BiAsTe3 (Pnma) / r²SCAN+D4 / G-modulus: 10 GPa / tensile modulus: 27 GPa
Ca$_{6}$TiO$_{8}$ (#225) / r²SCAN+U / G-modulus: 78 GPa / tensile modulus: 190 GPa
Sc$_{6}$CoCu$_{5}$ (#71) / r²SCAN+rVV10 / G-modulus: 45 GPa / tensile modulus: 117 GPa
Y3AgN (Pm-3m) / r²SCAN / G-modulus: 47 GPa / tensile modulus: 119 GPa
La$_{11}$V$_{12}$O$_{36}$ (#1) / r²SCAN+U / G-modulus: 84 GPa / tensile modulus: 218 GPa
CdHf2N3 (Pnma) / r²SCAN / G-modulus: 126 GPa / tensile modulus: 319 GPa
Bi$_{25}$FeO$_{39}$ (#1) / r²SCAN+U / G-modulus: 31 GPa / tensile modulus: 77 GPa
ZrZn$_{2}$Sn (#123) / r²SCAN / G-modulus: 63 GPa / tensile modulus: 157 GPa
TiCoP (Pnma) / r²SCAN / G-modulus: 142 GPa / tensile modulus: 352 GPa
Ca4Rh7Sb6 (Im-3m) / r²SCAN / G-modulus: 65 GPa / tensile modulus: 162 GPa
Nb$_{2}$Mo$_{2}$AlC$_{3}$ (#194) / r²SCAN / G-modulus: 128 GPa / tensile modulus: 324 GPa
Ta$_{2}$Co (#140) / r²SCAN / G-modulus: 83 GPa / tensile modulus: 222 GPa
LiPdGa$_{2}$ (#225) / r²SCAN / G-modulus: 33 GPa / tensile modulus: 90 GPa
Ag16Hg8Sn7WSe8S24 (Cm) / r²SCAN+rVV10 / G-modulus: 11 GPa / tensile modulus: 32 GPa
HgBeTe2 (I-42d) / r²SCAN+rVV10 / G-modulus: 25 GPa / tensile modulus: 64 GPa
SiSeS (#14) / r²SCAN+D4 / G-modulus: 9 GPa / tensile modulus: 22 GPa